DFT results

Ba3Ge5Si (P31m) / HSE06 hybrid DFT / calculated energy band gap 0.0 eV
(3 3 1) MgPdIn surface (F-43m) / r2SCAN meta-GGA / surface energy γ 0.9 J/m^2
BeGa2SiN4 (I-4) / GGA-PBEsol / calculated smallest direct band-gap energy E_g,dir 3.36 eV
Ag2SnSeS2 (Cmc21) / r2SCAN+rVV10 / formation energy from the elements -0.3 eV per atom
SrY3Si4 (Pmmn) / r2SCAN meta-GGA / mean atomic volume 23 Å3/atom
Pa2CCl (R-3m) / r2SCAN+rVV10 (remark: the magnetic order is undecided) / net magnetization 0.1 μ_B/atom
BaAl2HfO6 (P-1) / r2SCAN meta-GGA / shear modulus 48 GPa / modulus of elasticity 124 GPa
RhZr2Te6 (C2/m), (001) surface / r2SCAN meta-GGA / vacuum work function 5.1 eV
LaMnSi (Pnma) / HSE06 hybrid DFT / mean atomic volume 23 Å3/atom
CaY5RuIr3Ge2Si4 (Cm) / r2SCAN meta-GGA / formation energy from the elements -1.0 eV per atom
KFeSi3O8 (P3) / r2SCAN+U / largest local moment 3.78 μB / μ_0M 0.00 T / energy change from FM to the most stable non-FM ordering -3 meV per magnetic atom
(0 0 1) Ni10Al7Bi surface (I4/mmm), spin polarization neglected / r2SCAN meta-GGA / vacuum work function 4.3 eV
(11-20) MgHfN2 surface (P3m1) / r2SCAN meta-GGA / surface energy γ 2.1 J/m^2
ZrTiN2 (R-3m) / GGA-PBEsol / net magnetization 0.0 μ_B/atom
TiGeTe4 (Cmc21) / r2SCAN+rVV10 / mean atomic volume 28 Å3/atom
Cs8PdI6 (I4/mmm), neutral iodine vacancy, iodine-rich environment / r2SCAN+rVV10 / energy of formation 3.5 eV